* BaMg2(AsO4)2 (space group R-3): r²SCAN frequency of the strongest IR mode 773 cm⁻¹, intensity of the strongest IR band 2120 km/mol, total infrared intensity 6749 km/mol, highest longitudinal-optic (LO) polar mode frequency 914 cm⁻¹
* MgSn(BO3)2 (space group R-3): r²SCAN frequency of the strongest IR mode 1246 cm⁻¹, intensity of the strongest IR band 5118 km/mol, total infrared intensity 8131 km/mol, highest longitudinal-optic (LO) polar mode frequency 1413 cm⁻¹
* Sc2WO6 (space group P4_2/mnm): r²SCAN frequency of the strongest IR mode 283 cm⁻¹, intensity of the strongest IR band 4642 km/mol, total infrared intensity 14781 km/mol, highest longitudinal-optic (LO) polar mode frequency 798 cm⁻¹
* Ca3AlAs3 (space group Pnma): r²SCAN frequency of the strongest IR mode 208 cm⁻¹, intensity of the strongest IR band 555 km/mol, total infrared intensity 2745 km/mol, highest longitudinal-optic (LO) polar mode frequency 349 cm⁻¹
* Sr2PdTeO6 (space group C2/m): r²SCAN frequency of the strongest IR mode 634 cm⁻¹, intensity of the strongest IR band 1403 km/mol, total infrared intensity 6564 km/mol, highest longitudinal-optic (LO) polar mode frequency 729 cm⁻¹
* Na2HPO3 (disodium hydrogen phosphite) (space group P2_1/c): r²SCAN frequency of the strongest IR mode 1085 cm⁻¹, intensity of the strongest IR band 582 km/mol, total infrared intensity 2626 km/mol, highest longitudinal-optic (LO) polar mode frequency 2428 cm⁻¹
* BaY2Se4 (space group Cmcm): r2SCAN+rVV10 and r2SCAN frequency of the strongest IR mode 152 cm⁻¹, intensity of the strongest IR band 638 km/mol, total infrared intensity 2231 km/mol, highest longitudinal-optic (LO) polar mode frequency 255 cm⁻¹
* HgGa4As4S (space group R3m): r²SCAN frequency of the strongest IR mode 262 cm⁻¹, intensity of the strongest IR band 1046 km/mol, total infrared intensity 2566 km/mol, highest longitudinal-optic (LO) polar mode frequency 373 cm⁻¹
* Ca2ZnZrS5 (space group Cmc2_1): r²SCAN frequency of the strongest IR mode 150 cm⁻¹, intensity of the strongest IR band 1262 km/mol, total infrared intensity 5184 km/mol, highest longitudinal-optic (LO) polar mode frequency 366 cm⁻¹
* CaBi2F12 (space group P-1): r2SCAN+rVV10 and r2SCAN frequency of the strongest IR mode 528 cm⁻¹, intensity of the strongest IR band 517 km/mol, total infrared intensity 2726 km/mol, highest longitudinal-optic (LO) polar mode frequency 617 cm⁻¹
* Bi2MgS4 (space group C2/m): r²SCAN frequency of the strongest IR mode 96 cm⁻¹, intensity of the strongest IR band 741 km/mol, total infrared intensity 4509 km/mol, highest longitudinal-optic (LO) polar mode frequency 347 cm⁻¹
* MgTi2O2(PO4)2 (space group P2_1/c): r²SCAN frequency of the strongest IR mode 697 cm⁻¹, intensity of the strongest IR band 3605 km/mol, total infrared intensity 19455 km/mol, highest longitudinal-optic (LO) polar mode frequency 1219 cm⁻¹